Relaxed structures from a DFT study of interstitial H near the interface of pseudomorphic Al0.5Ga0.5N on GaN(0001)

They can include metastable forms and reference structures, such as a clean host or a free molecule. Learned potentials proposed many of the starting structures, and made any amorphous part.

A periodic cell (Al40Ga120HN160, charge +1), relaxed in r2SCAN:
321
Lattice="12.7344 0 0 0 11.0283 0 0 0 25.6158" pbc="T T T"
N -0.001 1.842 0.72
N 3.181 1.837 0.674
N 6.37 1.836 0.72
N 9.548 1.835 0.675
N 1.59 4.596 0.677
N 4.779 4.593 0.714
N 7.959 4.592 0.673
N 11.144 4.598 0.72
N 3.167 7.364 0.709
N 6.369 7.35 0.665
N 9.552 7.354 0.722
N 12.727 7.353 0.673
N 1.589 10.115 0.719
N 4.773 10.106 0.677
N 7.96 10.108 0.72
N 11.138 10.109 0.675
Ga 4.771 0.92 1.339
Ga 11.134 0.917 1.339
Ga 3.176 3.67 1.341
Ga 9.547 3.669 1.338
Ga 7.96 6.423 1.343
Ga 6.365 9.189 1.34
Ga 12.72 9.191 1.343
Ga 1.593 0.932 1.356
Ga 7.967 0.92 1.353
Ga -0.001 3.678 1.353
Ga 6.382 3.673 1.355
Ga 1.56 6.413 1.363
Ga 4.792 6.43 1.351
Ga 11.139 6.433 1.357
Ga 3.191 9.224 1.373
Ga 9.555 9.194 1.353
N 1.592 0.922 3.302
N 4.771 0.918 3.292
N 7.959 0.92 3.301
N 11.139 0.918 3.293
N 0 3.679 3.301
N 3.18 3.676 3.292
N 6.367 3.678 3.3
N 9.547 3.675 3.293
N 1.586 6.433 3.3
N 4.77 6.438 3.288
N 7.954 6.431 3.293
N 11.142 6.435 3.303
N 3.182 9.193 3.306
N 6.362 9.189 3.292
N 9.55 9.191 3.301
N 12.73 9.19 3.294
Ga 3.184 1.839 3.941
Ga 6.365 1.837 3.936
Ga 9.55 1.839 3.939
Ga 12.73 1.839 3.937
Ga 1.59 4.592 3.944
Ga 4.773 4.594 3.935
Ga 7.96 4.594 3.94
Ga 11.139 4.594 3.938
Ga 3.179 7.353 3.941
Ga 6.367 7.354 3.938
Ga 9.547 7.353 3.938
Ga 12.728 7.356 3.945
Ga 1.584 10.113 3.941
Ga 4.778 10.113 3.943
Ga 7.957 10.109 3.936
Ga 11.14 10.112 3.94
N 3.182 1.839 5.891
N 6.364 1.838 5.888
N 9.549 1.838 5.891
N 12.732 1.838 5.889
N 1.59 4.596 5.892
N 4.773 4.597 5.886
N 7.957 4.595 5.891
N 11.14 4.595 5.89
N 3.181 7.352 5.888
N 6.363 7.352 5.888
N 9.547 7.352 5.889
N 12.732 7.353 5.893
N 1.589 10.11 5.891
N 4.773 10.11 5.891
N 7.956 10.109 5.888
N 11.14 10.11 5.891
Ga 1.589 0.92 6.53
Ga 4.774 0.92 6.53
Ga 7.956 0.919 6.528
Ga 11.14 0.92 6.529
Ga 3.182 3.677 6.53
Ga 6.364 3.676 6.528
Ga 9.549 3.676 6.529
Ga 12.731 3.676 6.53
Ga 1.589 6.434 6.531
Ga 4.773 6.433 6.53
Ga 7.956 6.433 6.528
Ga 11.139 6.433 6.53
Ga 3.181 9.191 6.53
Ga 6.365 9.19 6.529
Ga 9.548 9.19 6.529
Ga 12.731 9.191 6.531
N 1.589 0.919 8.484
N 4.773 0.919 8.481
N 7.956 0.919 8.483
N 11.14 0.919 8.481
N 3.182 3.677 8.481
N 6.364 3.676 8.482
N 9.548 3.676 8.481
N 12.732 3.676 8.484
N 1.59 6.434 8.482
N 4.772 6.433 8.483
N 7.956 6.434 8.48
N 11.139 6.433 8.484
N 3.181 9.19 8.484
N 6.364 9.19 8.481
N 9.547 9.19 8.483
N 12.732 9.191 8.482
Ga 3.182 1.839 9.118
Ga 6.364 1.838 9.12
Ga 9.549 1.839 9.117
Ga 12.731 1.838 9.12
Ga 1.591 4.596 9.118
Ga 4.772 4.595 9.121
Ga 7.957 4.596 9.117
Ga 11.139 4.595 9.12
Ga 3.18 7.352 9.121
Ga 6.365 7.353 9.118
Ga 9.546 7.352 9.12
Ga 12.733 7.353 9.118
Ga 1.588 10.109 9.121
Ga 4.774 10.11 9.118
Ga 7.955 10.109 9.12
Ga 11.141 10.11 9.118
N 3.183 1.839 11.072
N 6.362 1.837 11.076
N 9.55 1.839 11.071
N 12.73 1.837 11.077
N 1.592 4.596 11.072
N 4.77 4.594 11.077
N 7.958 4.596 11.071
N 11.138 4.594 11.077
N 0 7.353 11.072
N 3.179 7.351 11.078
N 6.366 7.353 11.072
N 9.545 7.351 11.076
N 1.587 10.108 11.077
N 4.775 10.11 11.072
N 7.953 10.108 11.076
N 11.142 10.11 11.071
Ga 1.591 0.92 11.704
Ga 4.771 0.918 11.715
Ga 7.957 0.92 11.703
Ga 11.138 0.918 11.713
Ga -0.001 3.677 11.704
Ga 3.179 3.675 11.715
Ga 6.366 3.677 11.704
Ga 9.546 3.675 11.713
Ga 1.587 6.432 11.715
Ga 4.774 6.434 11.705
Ga 7.954 6.432 11.714
Ga 11.141 6.434 11.704
Ga 3.182 9.191 11.705
Ga 6.362 9.189 11.715
Ga 9.549 9.191 11.703
Ga 12.73 9.189 11.714
N 1.622 0.937 13.658
N 4.742 0.9 13.682
N 7.988 0.937 13.657
N 11.109 0.901 13.68
N 0.03 3.695 13.658
N 3.151 3.658 13.682
N 6.396 3.695 13.658
N 9.517 3.658 13.68
N 1.559 6.415 13.682
N 7.925 6.415 13.682
N 4.804 6.452 13.659
N 11.172 6.452 13.658
N 3.213 9.208 13.659
N 6.333 9.172 13.682
N 9.58 9.209 13.657
N 12.701 9.172 13.681
Ga -0.001 1.839 14.271
Al 3.182 1.838 14.261
Ga 6.366 1.839 14.271
Al 9.549 1.838 14.258
Al 1.59 4.596 14.261
Ga 4.775 4.596 14.273
Al 7.957 4.595 14.26
Ga 11.142 4.596 14.27
Ga 3.183 7.353 14.274
Al 6.365 7.352 14.261
Ga 9.549 7.353 14.27
Al 12.733 7.352 14.26
Ga 1.591 10.11 14.272
Al 4.773 10.109 14.261
Ga 7.957 10.11 14.271
Al 11.14 10.11 14.258
N 3.149 1.82 16.159
N 9.516 1.819 16.155
N 0.028 1.856 16.232
N 6.394 1.855 16.233
N 1.558 4.577 16.16
N 4.803 4.613 16.236
N 7.924 4.576 16.158
N 11.17 4.612 16.231
N 6.331 7.332 16.16
N 12.7 7.333 16.158
N 3.212 7.369 16.238
N 9.578 7.369 16.232
N 1.62 10.127 16.235
N 4.74 10.089 16.16
N 7.985 10.126 16.232
N 11.107 10.091 16.155
Al 1.594 0.923 16.792
Ga 4.766 0.914 16.796
Al 7.962 0.921 16.791
Ga 11.133 0.915 16.794
Al 0.002 3.679 16.791
Ga 3.175 3.672 16.798
Al 6.37 3.678 16.793
Ga 9.542 3.671 16.794
Ga 1.582 6.429 16.798
Al 4.778 6.436 16.797
Ga 7.949 6.428 16.796
Al 11.144 6.435 16.79
Al 3.185 9.193 16.796
Ga 6.358 9.185 16.798
Al 9.553 9.193 16.79
Ga 12.723 9.187 16.794
N 1.625 0.942 18.69
N 7.993 0.938 18.688
N 0.035 3.698 18.689
N 6.401 3.695 18.692
N 4.808 6.453 18.7
N 11.175 6.453 18.686
N 3.215 9.21 18.698
N 9.584 9.211 18.686
N 4.741 0.899 18.761
N 11.109 0.901 18.757
N 3.152 3.658 18.764
N 9.518 3.656 18.757
N 1.558 6.416 18.767
N 7.925 6.414 18.761
N 6.333 9.17 18.764
N 12.699 9.173 18.758
Ga 0.003 1.844 19.32
Al 3.179 1.835 19.322
Ga 6.374 1.838 19.32
Al 9.545 1.835 19.321
Al 1.586 4.591 19.322
Ga 4.784 4.596 19.325
Al 7.956 4.59 19.32
Ga 11.148 4.599 19.319
Al 6.364 7.349 19.326
Ga 3.188 7.357 19.323
Ga 9.557 7.358 19.316
Al 12.723 7.353 19.317
Ga 1.592 10.117 19.318
Al 4.771 10.107 19.324
Ga 7.966 10.113 19.321
Al 11.135 10.109 19.32
N 3.149 1.819 21.22
N 9.515 1.815 21.216
N 1.557 4.576 21.223
N 7.927 4.571 21.216
N 6.33 7.326 21.229
N 12.69 7.336 21.215
N 4.738 10.087 21.225
N 11.104 10.091 21.217
N 6.399 1.849 21.285
N 0.027 1.861 21.286
N 4.811 4.614 21.301
N 11.173 4.613 21.285
N 3.21 7.371 21.312
N 9.581 7.372 21.28
N 1.615 10.133 21.287
N 7.989 10.123 21.287
Al 1.59 0.931 21.845
Ga 3.175 3.67 21.849
Al 6.383 3.667 21.847
Ga 1.566 6.428 21.826
Al 4.776 6.436 21.831
Ga 7.963 6.421 21.842
Al 11.138 6.433 21.844
Al 3.178 9.205 21.836
Ga 12.717 9.19 21.847
Ga 4.768 0.915 21.853
Al 7.966 0.917 21.851
Ga 11.132 0.916 21.851
Al 0 3.68 21.854
Ga 9.546 3.666 21.851
Ga 6.361 9.186 21.85
Al 9.554 9.192 21.852
N 8.005 0.928 23.749
N 1.617 0.969 23.745
N 6.438 3.657 23.745
N 4.981 6.356 23.749
N 11.159 6.443 23.741
N 3.19 9.261 23.744
N 4.741 0.893 23.817
N 11.111 0.9 23.814
N 9.527 3.646 23.813
N 0.038 3.706 23.752
N 3.154 3.658 23.816
N 1.49 6.412 23.803
N 7.973 6.397 23.806
N 6.337 9.164 23.816
N 9.588 9.208 23.751
N 12.693 9.172 23.817
Al 3.18 1.833 24.394
Ga 6.39 1.811 24.386
Al 9.552 1.832 24.393
Ga 12.725 1.858 24.386
Ga 4.825 4.476 24.392
Al 1.587 4.585 24.402
Al 7.977 4.579 24.392
Ga 11.144 4.592 24.386
Al 6.489 7.368 24.395
Ga 9.569 7.356 24.387
Al 12.653 7.353 24.394
Al 4.783 10.11 24.401
Ga 7.975 10.114 24.387
Al 11.13 10.115 24.394
Ga 1.544 10.186 24.389
H 4.422 6.695 24.53
Ga 2.784 7.587 24.473

A periodic cell (Al40Ga120HN160, charge +1), relaxed in r2SCAN:
321
Lattice="12.7344 0 0 0 11.0283 0 0 0 25.6158" pbc="T T T"
N 3.175 1.835 0.667
N 6.363 1.843 0.723
N 9.545 1.842 0.674
N 12.73 1.84 0.718
N 1.583 4.597 0.668
N 4.793 4.612 0.712
N 7.959 4.6 0.671
N 11.141 4.6 0.721
N 3.182 7.355 0.723
N 6.366 7.361 0.67
N 9.552 7.358 0.72
N 12.73 7.351 0.674
N 1.587 10.108 0.72
N 4.77 10.112 0.673
N 7.96 10.117 0.72
N 11.138 10.11 0.674
Ga 4.765 0.916 1.341
Ga 11.132 0.915 1.338
Ga 3.162 3.668 1.333
Ga 9.551 3.673 1.345
Ga 1.579 6.435 1.341
Ga 7.958 6.439 1.341
Ga 6.362 9.203 1.343
Ga 12.722 9.187 1.34
Ga 1.582 0.918 1.353
Ga 7.966 0.924 1.353
Ga 6.397 3.665 1.377
Ga 12.729 3.675 1.355
Ga 11.145 6.44 1.352
Ga 4.776 6.475 1.377
Ga 3.183 9.201 1.352
Ga 9.555 9.198 1.351
N 1.591 0.924 3.299
N 4.771 0.922 3.292
N 7.957 0.925 3.301
N 11.137 0.921 3.292
N 0.001 3.68 3.3
N 3.185 3.682 3.277
N 6.369 3.681 3.308
N 9.547 3.679 3.295
N 1.588 6.435 3.292
N 4.776 6.44 3.308
N 7.954 6.436 3.293
N 11.142 6.437 3.301
N 3.183 9.195 3.3
N 6.362 9.194 3.294
N 9.549 9.195 3.3
N 12.729 9.192 3.293
Ga 3.182 1.842 3.936
Ga 6.364 1.836 3.941
Ga 9.55 1.841 3.941
Ga 12.729 1.84 3.937
Ga 1.591 4.6 3.937
Ga 4.773 4.599 3.94
Ga 7.963 4.603 3.945
Ga 11.141 4.599 3.937
Ga 3.176 7.359 3.941
Ga 6.371 7.36 3.945
Ga 9.549 7.357 3.936
Ga 12.732 7.356 3.94
Ga 1.587 10.112 3.936
Ga 4.772 10.113 3.941
Ga 7.957 10.113 3.937
Ga 11.14 10.113 3.939
N 3.181 1.844 5.886
N 6.364 1.841 5.89
N 9.548 1.842 5.891
N 12.731 1.841 5.888
N 1.591 4.598 5.886
N 4.772 4.598 5.888
N 7.957 4.599 5.893
N 11.14 4.598 5.889
N 3.18 7.356 5.89
N 6.365 7.356 5.893
N 9.548 7.355 5.888
N 12.732 7.355 5.89
N 1.589 10.113 5.888
N 4.772 10.114 5.89
N 7.956 10.113 5.889
N 11.14 10.113 5.89
Ga 1.588 0.923 6.527
Ga 4.772 0.923 6.529
Ga 7.956 0.922 6.53
Ga 11.14 0.922 6.529
Ga 3.181 3.68 6.53
Ga 6.364 3.679 6.53
Ga 9.55 3.679 6.53
Ga 12.732 3.679 6.527
Ga 1.589 6.436 6.529
Ga 4.772 6.437 6.53
Ga 7.958 6.438 6.531
Ga 11.139 6.437 6.529
Ga 3.18 9.194 6.53
Ga 6.365 9.196 6.53
Ga 9.548 9.194 6.528
Ga 12.732 9.194 6.528
N 1.589 0.922 8.482
N 4.771 0.923 8.48
N 7.955 0.922 8.483
N 11.139 0.922 8.481
N 3.181 3.679 8.48
N 6.363 3.679 8.483
N 9.548 3.679 8.481
N 12.731 3.679 8.482
N 1.589 6.436 8.48
N 4.772 6.436 8.483
N 7.956 6.437 8.482
N 11.139 6.436 8.483
N 3.18 9.193 8.483
N 6.364 9.194 8.481
N 9.547 9.193 8.483
N 12.731 9.193 8.48
Ga 3.181 1.842 9.117
Ga 6.362 1.841 9.12
Ga 9.549 1.842 9.117
Ga 12.73 1.841 9.119
Ga 1.59 4.599 9.117
Ga 4.771 4.598 9.12
Ga 7.957 4.599 9.118
Ga 11.139 4.598 9.119
Ga 3.179 7.355 9.12
Ga 6.365 7.356 9.118
Ga 9.547 7.355 9.12
Ga 12.732 7.356 9.116
Ga 1.587 10.112 9.119
Ga 4.773 10.113 9.117
Ga 7.954 10.112 9.12
Ga 11.14 10.113 9.116
N 3.182 1.842 11.071
N 6.361 1.84 11.076
N 9.549 1.842 11.07
N 12.729 1.84 11.075
N 1.591 4.599 11.071
N 4.769 4.597 11.077
N 7.957 4.599 11.071
N 11.137 4.596 11.076
N -0.001 7.356 11.07
N 3.178 7.354 11.076
N 6.365 7.356 11.071
N 9.545 7.354 11.076
N 1.586 10.111 11.076
N 4.774 10.114 11.071
N 7.953 10.111 11.076
N 11.141 10.113 11.07
Ga 1.589 0.923 11.703
Ga 4.769 0.921 11.714
Ga 7.956 0.923 11.703
Ga 11.137 0.921 11.713
Ga 3.178 3.678 11.715
Ga 6.364 3.68 11.704
Ga 9.545 3.678 11.713
Ga 12.732 3.68 11.703
Ga 1.586 6.435 11.714
Ga 4.773 6.437 11.704
Ga 7.953 6.435 11.714
Ga 11.14 6.437 11.702
Ga 3.181 9.194 11.703
Ga 6.361 9.192 11.714
Ga 9.548 9.194 11.702
Ga 12.729 9.192 11.713
N 1.62 0.94 13.657
N 4.74 0.904 13.682
N 7.986 0.941 13.657
N 11.108 0.904 13.679
N 0.028 3.697 13.657
N 3.149 3.661 13.682
N 6.394 3.697 13.658
N 9.515 3.661 13.68
N 1.558 6.418 13.681
N 7.923 6.418 13.681
N 4.803 6.454 13.658
N 11.171 6.454 13.656
N 3.211 9.211 13.657
N 6.332 9.175 13.681
N 9.578 9.212 13.656
N 12.7 9.175 13.68
Al 3.18 1.841 14.261
Ga 6.364 1.842 14.271
Al 9.547 1.841 14.258
Ga 12.732 1.841 14.27
Al 1.589 4.598 14.26
Ga 4.773 4.599 14.273
Al 7.955 4.598 14.259
Ga 11.14 4.599 14.27
Ga 3.181 7.355 14.272
Al 6.363 7.355 14.26
Ga 9.548 7.356 14.269
Al 12.731 7.355 14.258
Ga 1.589 10.113 14.27
Al 4.772 10.112 14.259
Ga 7.956 10.113 14.27
Al 11.139 10.112 14.257
N 3.146 1.822 16.16
N 9.513 1.821 16.155
N 0.025 1.857 16.231
N 6.392 1.859 16.234
N 1.556 4.578 16.159
N 4.801 4.615 16.237
N 7.921 4.579 16.158
N 11.168 4.615 16.231
N 6.33 7.336 16.159
N 12.699 7.335 16.155
N 3.21 7.371 16.234
N 9.577 7.372 16.23
N 1.618 10.128 16.232
N 4.738 10.094 16.157
N 7.984 10.13 16.231
N 11.106 10.092 16.154
Al 1.591 0.923 16.791
Ga 4.763 0.917 16.796
Al 7.959 0.925 16.791
Ga 11.13 0.916 16.793
Al 0 3.68 16.791
Ga 3.172 3.674 16.799
Al 6.367 3.682 16.794
Ga 9.539 3.674 16.793
Ga 1.58 6.431 16.796
Al 4.776 6.439 16.794
Ga 7.949 6.432 16.793
Al 11.143 6.439 16.789
Al 3.184 9.195 16.791
Ga 6.356 9.19 16.795
Al 9.551 9.196 16.79
Ga 12.722 9.188 16.794
N 1.621 0.939 18.69
N 7.988 0.944 18.688
N 0.031 3.698 18.688
N 6.397 3.701 18.696
N 4.808 6.455 18.697
N 11.173 6.457 18.686
N 3.215 9.211 18.689
N 9.581 9.214 18.687
N 4.738 0.903 18.762
N 11.105 0.902 18.756
N 3.148 3.66 18.769
N 9.515 3.66 18.756
N 1.556 6.416 18.761
N 7.925 6.419 18.757
N 6.331 9.177 18.759
N 12.697 9.172 18.757
Ga 0 1.842 19.318
Al 3.172 1.833 19.322
Ga 6.37 1.843 19.322
Al 9.542 1.838 19.319
Al 1.579 4.595 19.322
Ga 4.779 4.603 19.322
Al 7.955 4.599 19.317
Ga 11.145 4.604 19.315
Ga 3.185 7.359 19.322
Al 6.364 7.356 19.318
Ga 9.556 7.361 19.32
Al 12.725 7.352 19.32
Ga 1.593 10.111 19.319
Al 4.766 10.109 19.322
Ga 7.965 10.118 19.319
Al 11.134 10.109 19.32
N 3.136 1.817 21.224
N 9.51 1.82 21.215
N 1.55 4.572 21.223
N 7.925 4.583 21.215
N 6.335 7.341 21.216
N 12.696 7.33 21.217
N 4.733 10.092 21.22
N 11.103 10.089 21.215
N 0.021 1.854 21.285
N 6.391 1.862 21.294
N 4.803 4.618 21.312
N 11.169 4.618 21.279
N 3.212 7.369 21.294
N 9.58 7.375 21.288
N 1.617 10.12 21.284
N 7.989 10.136 21.286
Al 1.577 0.909 21.846
Ga 4.76 0.916 21.849
Ga 3.171 3.672 21.813
Al 6.381 3.683 21.836
Ga 9.546 3.671 21.84
Al 12.721 3.674 21.845
Ga 1.576 6.429 21.849
Ga 7.954 6.436 21.847
Al 4.784 6.453 21.836
Ga 6.36 9.201 21.842
Ga 12.717 9.183 21.849
Al 7.96 0.928 21.853
Ga 11.125 0.911 21.851
Al 11.142 6.437 21.851
Al 3.181 9.194 21.855
Al 9.552 9.198 21.852
N 1.581 0.892 23.743
N 6.468 3.699 23.744
N 12.719 3.683 23.742
N 4.844 6.528 23.743
N 4.727 0.905 23.816
N 11.093 0.891 23.813
N 7.986 0.957 23.752
N 2.936 3.533 23.786
N 9.534 3.649 23.804
N 1.551 6.408 23.816
N 7.925 6.421 23.819
N 11.172 6.452 23.751
N 3.215 9.207 23.755
N 6.342 9.213 23.807
N 9.58 9.217 23.751
N 12.684 9.158 23.811
Al 3.12 1.722 24.398
Ga 6.364 1.831 24.396
Al 9.547 1.836 24.392
Ga 12.714 1.828 24.383
Al 1.469 4.606 24.399
Al 8.038 4.601 24.392
Ga 11.133 4.601 24.387
Ga 3.171 7.362 24.396
Al 6.412 7.436 24.392
Ga 9.565 7.369 24.387
Al 12.718 7.352 24.393
Ga 1.572 10.081 24.386
Al 4.768 10.109 24.392
Ga 7.974 10.136 24.386
Al 11.133 10.106 24.392
H 3.617 3.897 24.45
Ga 5.218 4.863 24.498

A periodic cell (Al40Ga120HN160, charge -1), relaxed in r2SCAN:
321
Lattice="12.7344 0 0 0 11.0283 0 0 0 25.6158" pbc="T T T"
N 0.003 1.826 0.75
N 3.184 1.836 0.688
N 6.371 1.839 0.731
N 9.55 1.836 0.687
N 1.595 4.592 0.7
N 4.78 4.596 0.733
N 7.959 4.593 0.687
N 11.143 4.593 0.746
N 0.001 7.353 0.7
N 3.198 7.358 0.746
N 6.368 7.351 0.687
N 9.544 7.358 0.749
N 1.598 10.107 0.733
N 4.777 10.11 0.687
N 7.961 10.112 0.733
N 11.141 10.105 0.688
Ga 4.773 0.917 1.336
Ga 7.966 0.922 1.348
Ga 11.137 0.911 1.34
Ga 0.007 3.673 1.347
Ga 3.182 3.672 1.339
Ga 6.374 3.679 1.347
Ga 9.546 3.671 1.339
Ga 1.593 6.432 1.335
Ga 7.953 6.429 1.341
Ga 11.146 6.438 1.347
Ga 6.364 9.186 1.336
Ga 12.732 9.188 1.339
Ga 1.601 0.917 1.353
Ga 4.785 6.436 1.353
Ga 3.193 9.194 1.353
Ga 9.556 9.194 1.353
N 1.598 0.918 3.312
N 4.776 0.917 3.3
N 7.962 0.919 3.308
N 11.14 0.916 3.305
N 0.004 3.675 3.31
N 3.185 3.673 3.303
N 6.371 3.676 3.307
N 9.549 3.673 3.303
N 1.593 6.432 3.303
N 4.781 6.432 3.312
N 7.957 6.43 3.305
N 11.145 6.434 3.31
N 0 9.19 3.304
N 3.188 9.192 3.312
N 6.367 9.188 3.301
N 9.554 9.193 3.313
Ga 0.001 1.836 3.93
Ga 3.187 1.837 3.936
Ga 6.368 1.837 3.931
Ga 9.553 1.837 3.936
Ga 1.595 4.595 3.933
Ga 4.777 4.593 3.933
Ga 7.961 4.594 3.937
Ga 11.144 4.594 3.929
Ga 0.003 7.352 3.933
Ga 3.185 7.351 3.931
Ga 6.37 7.352 3.937
Ga 9.552 7.351 3.93
Ga 1.593 10.108 3.934
Ga 4.779 10.11 3.936
Ga 7.959 10.109 3.932
Ga 11.145 10.109 3.938
N 0.002 1.836 5.892
N 3.187 1.837 5.895
N 6.369 1.837 5.892
N 9.552 1.837 5.895
N 1.595 4.594 5.894
N 4.778 4.594 5.893
N 7.961 4.594 5.896
N 11.144 4.594 5.891
N 0.002 7.351 5.894
N 3.186 7.351 5.893
N 6.369 7.352 5.896
N 9.552 7.351 5.893
N 1.594 10.108 5.894
N 4.778 10.109 5.895
N 7.96 10.108 5.893
N 11.145 10.108 5.896
Ga 1.593 0.918 6.524
Ga 4.778 0.918 6.525
Ga 7.96 0.918 6.524
Ga 11.145 0.918 6.524
Ga 0.001 3.675 6.522
Ga 3.186 3.675 6.524
Ga 6.369 3.675 6.525
Ga 9.553 3.675 6.524
Ga 1.594 6.432 6.523
Ga 4.777 6.432 6.524
Ga 7.961 6.432 6.524
Ga 11.144 6.432 6.522
Ga 0.002 9.189 6.524
Ga 3.186 9.189 6.524
Ga 6.369 9.19 6.525
Ga 9.552 9.189 6.524
N 1.593 0.918 8.483
N 4.778 0.918 8.481
N 7.96 0.917 8.483
N 11.144 0.918 8.481
N 0.001 3.675 8.482
N 3.186 3.675 8.48
N 6.369 3.674 8.484
N 9.552 3.675 8.481
N 1.594 6.432 8.48
N 4.777 6.432 8.483
N 7.961 6.432 8.481
N 11.144 6.432 8.482
N 0.002 9.189 8.481
N 3.186 9.189 8.483
N 6.369 9.189 8.481
N 9.552 9.189 8.483
Ga 0.001 1.836 9.115
Ga 3.187 1.837 9.114
Ga 6.368 1.836 9.117
Ga 9.553 1.837 9.114
Ga 1.595 4.595 9.113
Ga 4.776 4.593 9.116
Ga 7.962 4.595 9.114
Ga 11.143 4.593 9.115
Ga 0.003 7.352 9.113
Ga 3.184 7.35 9.116
Ga 6.37 7.352 9.114
Ga 9.552 7.35 9.116
Ga 1.593 10.107 9.116
Ga 4.779 10.108 9.115
Ga 7.96 10.107 9.117
Ga 11.145 10.108 9.113
N -0.001 1.835 11.071
N 3.188 1.838 11.067
N 6.367 1.835 11.074
N 9.554 1.838 11.067
N 1.596 4.595 11.067
N 4.775 4.593 11.073
N 7.963 4.595 11.068
N 11.141 4.592 11.072
N 3.184 7.35 11.073
N 9.55 7.35 11.072
N 0.004 7.353 11.067
N 6.371 7.353 11.068
N 1.592 10.106 11.072
N 4.78 10.109 11.068
N 7.958 10.106 11.074
N 11.146 10.109 11.067
Ga 1.595 0.919 11.701
Ga 4.776 0.916 11.714
Ga 7.962 0.918 11.704
Ga 11.142 0.917 11.712
Ga 0.003 3.676 11.701
Ga 3.184 3.674 11.713
Ga 6.37 3.675 11.703
Ga 9.55 3.673 11.713
Ga 1.592 6.431 11.712
Ga 4.779 6.433 11.703
Ga 7.959 6.431 11.713
Ga 11.145 6.433 11.702
Ga 0 9.189 11.713
Ga 3.187 9.19 11.703
Ga 6.367 9.187 11.716
Ga 9.554 9.19 11.703
N 1.626 0.937 13.649
N 0.034 3.693 13.649
N 4.747 0.898 13.677
N 7.992 0.934 13.653
N 11.113 0.9 13.673
N 3.156 3.656 13.675
N 6.401 3.692 13.651
N 9.52 3.656 13.675
N 1.564 6.415 13.674
N 7.929 6.415 13.675
N 4.81 6.452 13.652
N 11.176 6.452 13.65
N 3.218 9.208 13.652
N 6.338 9.17 13.679
N 9.584 9.208 13.652
N 12.705 9.174 13.676
Ga 0.003 1.837 14.273
Al 3.186 1.835 14.261
Ga 6.371 1.837 14.277
Al 9.553 1.835 14.261
Al 1.595 4.594 14.259
Ga 4.78 4.596 14.274
Al 7.959 4.595 14.261
Ga 11.145 4.595 14.271
Al 0.003 7.353 14.259
Ga 3.188 7.353 14.276
Al 6.37 7.35 14.267
Ga 9.553 7.353 14.275
Ga 1.597 10.111 14.276
Al 4.778 10.107 14.266
Ga 7.963 10.107 14.28
Al 11.143 10.11 14.262
N 9.518 1.812 16.149
N 1.563 4.575 16.146
N 7.923 4.578 16.149
N 12.704 7.336 16.147
N 3.154 1.814 16.15
N 0.032 1.854 16.223
N 6.399 1.853 16.23
N 4.81 4.614 16.225
N 11.171 4.61 16.221
N 6.337 7.331 16.159
N 3.218 7.37 16.227
N 9.582 7.37 16.226
N 1.628 10.13 16.227
N 4.745 10.087 16.158
N 7.991 10.122 16.233
N 11.107 10.093 16.152
Al 1.597 0.925 16.806
Ga 4.769 0.911 16.809
Al 7.966 0.917 16.803
Ga 11.139 0.917 16.812
Al 0.006 3.678 16.793
Ga 3.182 3.668 16.795
Al 6.373 3.678 16.8
Ga 9.537 3.666 16.794
Ga 1.587 6.429 16.8
Al 4.781 6.436 16.807
Ga 7.957 6.428 16.814
Al 11.149 6.436 16.794
Al 3.189 9.191 16.807
Ga 6.361 9.182 16.812
Al 9.56 9.189 16.809
Ga 12.728 9.193 16.797
N 1.626 0.949 18.695
N 7.993 0.929 18.692
N 3.168 3.648 18.737
N 9.499 3.644 18.734
N 0.037 3.701 18.673
N 6.401 3.691 18.689
N 1.562 6.416 18.744
N 4.811 6.453 18.697
N 11.184 6.453 18.674
N 3.217 9.208 18.697
N 9.593 9.205 18.699
N 12.704 9.193 18.74
N 4.746 0.893 18.763
N 11.115 0.91 18.764
N 7.936 6.413 18.768
N 6.337 9.165 18.766
Al 3.182 1.835 19.336
Ga 6.377 1.838 19.339
Al 9.543 1.832 19.334
Al 1.603 4.586 19.311
Ga 4.784 4.597 19.338
Al 7.953 4.588 19.334
Ga 11.133 4.589 19.307
Al 6.367 7.343 19.344
Al -0.001 7.368 19.312
Ga 1.599 10.123 19.341
Al 4.771 10.098 19.341
Ga 7.973 10.103 19.344
Al 11.143 10.116 19.34
Ga 0.01 1.869 19.367
Ga 3.181 7.35 19.362
Ga 9.583 7.345 19.368
N 3.163 1.81 21.226
N 9.501 1.8 21.223
N 1.634 4.54 21.165
N 7.906 4.571 21.223
N 11.08 4.559 21.22
N 6.34 7.323 21.233
N 12.709 7.42 21.167
N 4.743 10.079 21.231
N 11.107 10.114 21.23
N 6.4 1.847 21.299
N 0.034 1.911 21.32
N 4.819 4.611 21.296
N 9.629 7.346 21.32
N 3.201 7.362 21.312
N 7.996 10.11 21.302
N 1.631 10.154 21.299
Ga 4.767 0.903 21.867
Al 7.965 0.906 21.868
Ga 11.147 0.944 21.867
Al 1.589 0.951 21.871
Ga 3.19 3.665 21.856
Al 6.371 3.676 21.868
Ga 9.517 3.655 21.851
Al 12.733 3.837 21.91
Ga 1.489 6.375 21.894
Al 4.77 6.436 21.868
Ga 7.981 6.426 21.866
Al 11.282 6.353 21.91
Al 3.18 9.182 21.869
Ga 6.362 9.172 21.868
Al 9.577 9.174 21.87
Ga 12.729 9.21 21.856
H 12.709 5.5 22.488
N 1.633 0.934 23.77
N 4.744 0.9 23.83
N 7.994 0.939 23.766
N 11.105 0.893 23.832
N 0.038 3.655 23.825
N 3.151 3.656 23.827
N 6.404 3.695 23.766
N 9.517 3.654 23.824
N 7.921 6.411 23.831
N 4.819 6.453 23.767
N 11.145 6.475 23.825
N 3.227 9.216 23.767
N 6.335 9.169 23.831
N 9.583 9.214 23.77
N 12.703 9.17 23.827
N 1.595 6.433 23.878
Ga 0.005 1.824 24.403
Al 3.18 1.838 24.399
Ga 6.374 1.841 24.389
Al 9.552 1.837 24.397
Al 1.586 4.597 24.411
Ga 4.779 4.598 24.389
Al 7.961 4.593 24.397
Ga 11.155 4.601 24.4
Al 0.001 7.345 24.41
Al 6.367 7.346 24.398
Ga 3.203 7.361 24.399
Ga 9.543 7.36 24.403
Ga 1.6 10.108 24.388
Al 4.775 10.109 24.399
Ga 7.966 10.112 24.39
Al 11.14 10.104 24.397
